DFT results

BaSr2CaMg4Co4Ga8 [I4/mmm, tetragonal] / HISS (remark: doubtful: it includes the strain energy of another functional's geometry) / alloy formation enthalpy from the P4/mmm parent compounds BaSrMg2Co2Ga4 and SrCaMg2Co2Ga4 26.91 meV/atom